Formula  System  Functional  Remark  C_Q(⁶⁷Zn) [MHz]  EFG asymmetry parameter η
amorphous InGaZnO₄  Zn atom (bonded to 4 O at 1.95 to 2.04 Å), defect-free, quenched sample 6  r2SCAN meta-GGA  such values missed their lab check; a learned potential made the glass; the sign means little, as η is near 1  -19.7  1